DFT results

According to r2SCAN, Mg2CuAlTe4 in I-42m has an elastic constant C13 of 37.45 GPa, an elastic constant C33 of 63.80 GPa, an elastic constant C44 of 23.29 GPa, a Poisson's ratio (Hill average) of 0.323, a longitudinal speed of sound in a polycrystal of 3.957 km/s and a transverse speed of sound in a polycrystal of 2.025 km/s. According to HSE06, TiPdNi₂Ge₂ in P4mm has an elastic constant C13 of 120.7 GPa, an elastic constant C33 of 262.1 GPa, an elastic constant C44 of 32.10 GPa, a largest spin moment on one atom of 0.769 μB, a Poisson's ratio (Hill average) of 0.353 and a longitudinal speed of sound in a polycrystal of 5.181 km/s. At the PBEsol level, In₄Al₂P₃As₃ in P3m1 (at the lattice parameters of In₄Ga₂P₃As₃) shows an elastic constant C13 of 36.89 GPa, an elastic constant C33 of 126.5 GPa, an elastic constant C44 of 28.05 GPa, a Poisson's ratio (Hill average) of 0.288, a longitudinal speed of sound in a polycrystal of 4.877 km/s and a transverse speed of sound in a polycrystal of 2.659 km/s. At the PBEsol level, Fe₆GaIn in P4/mmm shows an elastic constant C13 of 163.8 GPa, an elastic constant C33 of 212.0 GPa, an elastic constant C44 of 128.0 GPa, a largest spin moment on one atom of 2.434 μB and a Poisson's ratio (Hill average) of 0.330. At the PBEsol level, VNi₆Ge₆ in P6/mmm (at the lattice parameters of HfNi₆Ge₆) shows an elastic constant C13 of 94.49 GPa, an elastic constant C33 of 329.9 GPa, an elastic constant C44 of 68.98 GPa, a largest spin moment on one atom of 1.544 μB, a Poisson's ratio (Hill average) of 0.295 and a longitudinal speed of sound in a polycrystal of 5.408 km/s. According to LDA, kotulskite (PdTe) in P6₃/mmc has an elastic constant C13 of 91.34 GPa, an elastic constant C33 of 178.4 GPa, an elastic constant C44 of 27.31 GPa, a Poisson's ratio (Hill average) of 0.397, a longitudinal speed of sound in a polycrystal of 4.102 km/s and a transverse speed of sound in a polycrystal of 1.694 km/s. At the r2SCAN level, SrLa₂TiO₆ in R3̄ shows an elastic constant C13 of 46.70 GPa, an elastic constant C33 of 180.6 GPa, an elastic constant C44 of 36.31 GPa, a Poisson's ratio (Hill average) of 0.308, a longitudinal speed of sound in a polycrystal of 5.502 km/s and a transverse speed of sound in a polycrystal of 2.895 km/s. At the r2SCAN level, Sr5Se4Te in I4/m shows an elastic constant C13 of 14.31 GPa, an elastic constant C33 of 97.32 GPa, an elastic constant C44 of 21.14 GPa, a Poisson's ratio (Hill average) of 0.229, a longitudinal speed of sound in a polycrystal of 4.191 km/s and a transverse speed of sound in a polycrystal of 2.484 km/s. According to r2SCAN, CuAlSiO₄ in I4̄ has an elastic constant C13 of 89.11 GPa, an elastic constant C33 of 155.8 GPa, an elastic constant C44 of 50.31 GPa, a Poisson's ratio (Hill average) of 0.335, a longitudinal speed of sound in a polycrystal of 6.328 km/s and a transverse speed of sound in a polycrystal of 3.152 km/s. According to r2SCAN, SrAu₂ in P6/mmm has an elastic constant C13 of 35.03 GPa, an elastic constant C33 of 56.27 GPa, an elastic constant C44 of 21.83 GPa, a Poisson's ratio (Hill average) of 0.359, a longitudinal speed of sound in a polycrystal of 2.818 km/s and a transverse speed of sound in a polycrystal of 1.323 km/s. According to vdW-DF-cx, Sr2TeBr2 in R-3m has an elastic constant C13 of 18.29 GPa, an elastic constant C33 of 29.38 GPa, an elastic constant C44 of 15.08 GPa and a Poisson's ratio (Hill average) of 0.287. According to PBEsol, V₂FePt₉ in P4/mmm has an elastic constant C13 of 210.2 GPa, an elastic constant C33 of 378.8 GPa, an elastic constant C44 of 139.9 GPa, a largest spin moment on one atom of 3.325 μB, a Poisson's ratio (Hill average) of 0.312 and a longitudinal speed of sound in a polycrystal of 4.798 km/s. According to PBEsol, Ta₂CrGe₃C₆ in P3m1 has an elastic constant C13 of 94.37 GPa, an elastic constant C33 of 353.1 GPa, an elastic constant C44 of 52.38 GPa, a largest spin moment on one atom of 1.305 μB, a Poisson's ratio (Hill average) of 0.298 and a longitudinal speed of sound in a polycrystal of 6.239 km/s. At the r2SCAN level, CdSiCl₆ in R3̄ shows an elastic constant C13 of 24.60 GPa, an elastic constant C33 of 77.25 GPa, an elastic constant C44 of 20.70 GPa, a Poisson's ratio (Hill average) of 0.269, a longitudinal speed of sound in a polycrystal of 4.242 km/s and a transverse speed of sound in a polycrystal of 2.386 km/s. At the PBEsol level, V₂RhCo in P4/mmm shows an elastic constant C13 of 204.2 GPa, an elastic constant C33 of 371.9 GPa, an elastic constant C44 of 125.4 GPa, a Poisson's ratio (Hill average) of 0.346, a longitudinal speed of sound in a polycrystal of 6.428 km/s and a transverse speed of sound in a polycrystal of 3.123 km/s. According to PBEsol, RbTl₂TaSe₄ in I4̄2m has an elastic constant C13 of 7.75 GPa, an elastic constant C33 of 31.27 GPa, an elastic constant C44 of 2.57 GPa, a Poisson's ratio (Hill average) of 0.372, a longitudinal speed of sound in a polycrystal of 2.057 km/s and a transverse speed of sound in a polycrystal of 0.930 km/s. According to r2SCAN, CaTiCl₆ in R3̄ has an elastic constant C13 of 15.74 GPa, an elastic constant C33 of 43.57 GPa, an elastic constant C44 of 20.67 GPa, a median energy of the optical transitions of 6.402 eV, a Poisson's ratio (Hill average) of 0.230 and a longitudinal speed of sound in a polycrystal of 4.012 km/s. At the HSE06 level, VGe2 in I4/mmm shows an elastic constant C13 of 80.20 GPa, an elastic constant C33 of 308.6 GPa, an elastic constant C44 of 159.8 GPa, a Poisson's ratio (Hill average) of 0.193, a longitudinal speed of sound in a polycrystal of 6.428 km/s and a transverse speed of sound in a polycrystal of 3.966 km/s. According to PBEsol, CsRb₃S₂ in P4̄m2 has an elastic constant C13 of 10.51 GPa, an elastic constant C33 of 30.22 GPa, an elastic constant C44 of 5.84 GPa, a Poisson's ratio (Hill average) of 0.314, a longitudinal speed of sound in a polycrystal of 2.891 km/s and a transverse speed of sound in a polycrystal of 1.506 km/s. At the HSE06 level, SrCuMnGe2 in I-4m2 shows an elastic constant C13 of 38.83 GPa, an elastic constant C33 of 123.8 GPa, an elastic constant C44 of 55.27 GPa, a largest spin moment on one atom of 4.250 μB, a Poisson's ratio (Hill average) of 0.201 and a longitudinal speed of sound in a polycrystal of 4.747 km/s. At the PBEsol level, AuAg in I4₁/amd (starting from the I41/amd structure) shows an elastic constant C13 of 135.8 GPa, an elastic constant C33 of 170.0 GPa, an elastic constant C44 of 53.19 GPa, a Poisson's ratio (Hill average) of 0.392, a longitudinal speed of sound in a polycrystal of 3.560 km/s and a transverse speed of sound in a polycrystal of 1.502 km/s. At the r2SCAN level, OsPt₄Ni₃ in I4/mmm shows an elastic constant C13 of 203.3 GPa, an elastic constant C33 of 349.4 GPa, an elastic constant C44 of 96.96 GPa, a largest spin moment on one atom of 0.943 μB, a Poisson's ratio (Hill average) of 0.341 and a longitudinal speed of sound in a polycrystal of 4.575 km/s. According to r2SCAN, WOs₂Ga in P4/mmm has an elastic constant C13 of 271.6 GPa, an elastic constant C33 of 391.9 GPa, an elastic constant C44 of 166.1 GPa, a Poisson's ratio (Hill average) of 0.323, a longitudinal speed of sound in a polycrystal of 5.097 km/s and a transverse speed of sound in a polycrystal of 2.604 km/s. According to r2SCAN, MgIn2SnN4 in I-42m has an elastic constant C13 of 117.0 GPa, an elastic constant C33 of 179.1 GPa, an elastic constant C44 of 93.23 GPa, a Poisson's ratio (Hill average) of 0.309, a longitudinal speed of sound in a polycrystal of 5.997 km/s and a transverse speed of sound in a polycrystal of 3.152 km/s.